rSCAN run on ordered Ta0.5Nb0.5Rh3 (P4/mmm) (remark: doubtful: it includes the strain energy of another functional's geometry) finished: enthalpy of mixing ΔH_mix from the Pm-3m end members TaRh3 and NbRh3 = 0.735 meV per atom